Calculated properties

We ran r2SCAN+rVV10 on a (0001) slab of Pt₂Te₃ in #166 (Te termination above Pt, Te, Te and Pt) and found that its outer atoms move out from slab middle (Te) is 0.06 Å.
We ran r2SCAN meta-GGA on a (100) slab of InAg₈ in #139 (a half-occupied layer of Ag₂In termination above 3 Ag) and found that its outer atoms move out from slab middle (Ag) is -0.20 Å and its outer atoms move out from slab middle (In) is -0.06 Å.
We ran r2SCAN meta-GGA on the (10-11) surface of BaGa4O7 in P63/m (ending in half a plane of O over Ba (out of BaO2), 2 O (out of BaO2), Ga, Ga, O, half a plane of O and Ga) and found that its outer atoms move out from slab middle (O) is 0.12 Å.
We ran r2SCAN meta-GGA on a (111) slab of cubic GeSe (a half-occupied layer of Ge termination above Se) and found that its outer atoms move out from slab middle (Ge) is -0.27 Å.
We ran r2SCAN meta-GGA on a (110) slab of SrGe₂O₅ in #2 (2 O termination above O) and found that its outer atoms move out from slab middle (O) is -0.14 Å.
When a (110) slab of AlMg₄ in #71 (AlMg4 termination above AlMg4) is calculated with r2SCAN meta-GGA, the outer atoms move out from slab middle (Mg) is 0.06 Å and the outer atoms move out from slab middle (Al) is -0.19 Å.
When a (100) slab of Ir₂Si in #62 (Si termination above Ir) is calculated with r2SCAN meta-GGA, the outer atoms move out from slab middle (Si) is -0.32 Å.
We ran r2SCAN+U on a (111̄) slab of Ni₃Mo₂O₁₁Te in #12 (O termination above NiO, O and NiO₂) and found that its outer atoms move out from slab middle (O) is 0.04 Å.
When a (100) slab of InPdMg₂ in #123 (a half-occupied layer of PdIn termination above 2 Mg) is calculated with r2SCAN meta-GGA, the outer atoms move out from slab middle (Pd) is -0.16 Å and the outer atoms move out from slab middle (In) is 0.15 Å.
When the (010) surface of SrFe3(PO4)3 in Imma (ending in half a plane of O over half a plane of SrPO2, half a plane of O and FeO2) is calculated with r2SCAN+U, the outer atoms move out from slab middle (O) is -0.23 Å.
We ran r2SCAN meta-GGA on the (010) surface of TiV3O8 in Cm (ending in TiV3O8 over TiV3O8) and found that its outer atoms move out from slab middle (Ti) is -0.03 Å.
We ran r2SCAN meta-GGA on a (001) slab of ZnSrO₂ in #62 (O termination above SrZn) and found that its outer atoms move out from slab middle (O) is -0.20 Å.
We ran r2SCAN meta-GGA on a (001) slab of Ta₂S in #57 (a half-occupied layer of S termination above Ta) and found that its outer atoms move out from slab middle (S) is -0.10 Å.
We ran r2SCAN+rVV10 on the (40-1) surface of Ta2RhS6 in C2/m (ending in S over S, Ta, S and Rh) and found that its outer atoms move out from slab middle (S) is -0.71 Å.
We ran r2SCAN meta-GGA on a (100) slab of V₄SiC₂ in #63 (V₄SiC₂ termination above V₄SiC₂) and found that its outer atoms move out from slab middle (Si) is 0.27 Å and its outer atoms move out from slab middle (C) is -0.06 Å.
When a (103) slab of Au₂Nb₃ in #139 (a half-occupied layer of Nb termination above Nb and Au) is calculated with r2SCAN meta-GGA, the outer atoms move out from slab middle (Nb) is -0.26 Å.